DFT results

With r2SCAN meta-GGA, we obtain for trigonal Lu₂Cu₂SeS₃ (P3m1) a density-of-states mass of the holes of 1.053 mₑ and a holes' distance to the next band at their edge of 0.00 eV. Calculations on wurtzite BP (P6₃mc) with r2SCAN meta-GGA yield a density-of-states mass of the holes of 0.674 mₑ and a holes' distance to the next band at their edge of 0.00 eV.